Calculated properties

The reaction O-Zr(NEtMe)3* + H2O + H2O → O-Zr(NEtMe)2(OH)* + HNEtMe + H2O (co-reactant's ligand exchange; following O-H* + Zr(NEtMe)4 → O-Zr(NEtMe)3* + HNEtMe; the grafted Zr is bonded to one O and one OH of the surface) on α-cristobalite SiO2(101) with 4.9 single silanols per nm² (1.63 nm² cell) was studied in r2SCAN+rVV10 (remark: not checked against measurements), where its E$_{ads}$ of both molecules co-adsorbed before reaction, negative when bound equals -1.37 eV and its energy of the separated products relative to the separated reactants for the best site identified equals -0.62 eV.

The etch step (*N)2(*NH)Si(SH) + HF(g) + H2O(g) → (*N)2(*NH)SiF + H2O(g) + H2S(g) (HF replacing SH, with H2O as the proton's relay) on (0001) face of beta-Si$_3$N$_4$ carrying 6.0 NH$_2$ and 6.0 NH groups per square nanometer (1.50 nm² surface cell) was studied in HSE06-D3(BJ)//r2SCAN+rVV10 (remark: not checked against measurements), where its combined adsorption energy E$_{ads}$ of both molecules in the pre-reaction complex (negative if favourable) equals -1.33 eV.